First-principles data

Q: What does r²SCAN+rVV10 give for a bromine substitutional on chlorine in cubic perovskite TlMnCl3 (substituted fraction x = 1/18)?
A: The total spin magnetic moment of the cell is 0.000 Bohr magnetons and the largest local magnetic moment (spin contribution) is 4.513 Bohr magnetons.